Simulation summary

| Compound | Space group | Functional | Colour CIELAB (L*) | Colour CIELAB (a*) | Colour CIELAB (b*) | Colour CIELAB (C*) |
|---|---|---|---|---|---|---|
| orthorhombic Sn2Pd2Mg5 | Cmce, No. 64 | r²SCAN | 87 | 2 | 1 | 2 |